When a cobalt substitutional on boron in SrB2PtO6 (No. 148) (1 in 8) is calculated with r²SCAN+rVV10, the total magnetic moment per cell is 4 Bohr magnetons and the largest on-site spin moment is 2.826 Bohr magnetons.
We ran TASK on a tin substitutional on yttrium (site 1 of 2) in cubic yttrium oxide (1 in 16) and found that its total magnetic moment per cell is 1 Bohr magnetons and its largest on-site spin moment is 0.374 Bohr magnetons.
We ran WC on a sodium substitutional on gallium in delafossite copper gallium oxide (25% Na) and found that its total magnetic moment per cell is 2 Bohr magnetons and its largest on-site spin moment is 0.300 Bohr magnetons.
When a zinc substitutional on sodium (site 1 of 2) in sodium strontium tin chloride (Na2SrSnCl6) (No. 146) (1 in 8) is calculated with DFT (r2SCAN), the total magnetic moment per cell is 1 Bohr magnetons and the largest on-site spin moment is 0.460 Bohr magnetons.
When a phosphorus substitutional on sulfur (site 4 of 4) in lead zinc sulfide (PbZnS2) (No. 156) (1 in 16) is calculated with r²SCAN+D3(BJ) (remark: doubtful), the total magnetic moment per cell is 0.222 Bohr magnetons and the largest on-site spin moment is 0.029 Bohr magnetons.
We ran BLYP on the neutral hydrogen vacancy (site 1 of 2) in HfSeH2 (No. 160) (32-atom cell) (remark: doubtful) and found that its total magnetic moment per cell is 0.376 Bohr magnetons and its largest on-site spin moment is 0.054 Bohr magnetons.
When a tin substitutional on antimony in ordered InP0.25As0.25Sb0.5 (No. 115) (1 in 8) is calculated with hybrid DFT (HSE06) (remark: doubtful), the total magnetic moment per cell is 1 Bohr magnetons.
We ran HISS on a sulfur substitutional on selenium (site 1 of 3) in chromium selenide (Cr7Se8) (No. 12) (1 in 16) and found that its total magnetic moment per cell is 6.667 Bohr magnetons and its largest on-site spin moment is 3.525 Bohr magnetons.
When a cobalt substitutional on thallium (site 1 of 2) in rubidium scandium thallium chloride (RbScTl2Cl6) (No. 146) (1 in 6) is calculated with DFT (r2SCAN), the total magnetic moment per cell is 2 Bohr magnetons and the largest on-site spin moment is 1.932 Bohr magnetons.
When an antimony substitutional on sulfur (site 1 of 4) in magnesium lead sulfide (Mg2Pb5S7) (No. 12) (1 in 21) is calculated with optB88-vdW (remark: doubtful), the total magnetic moment per cell is 0.421 Bohr magnetons and the largest on-site spin moment is 0.131 Bohr magnetons.
We ran DFT (r2SCAN) on an iron substitutional on tin in SrSnO3 (strontium stannate) (No. 74) (1 in 6) and found that its total magnetic moment per cell is 4 Bohr magnetons and its largest on-site spin moment is 3.425 Bohr magnetons.
When the neutral oxygen vacancy (3-fold site) in BaMnS2O8 (No. 150) (36-atom cell) is calculated with DFT (r2SCAN), the total magnetic moment per cell is 15 Bohr magnetons and the largest on-site spin moment is 4.394 Bohr magnetons.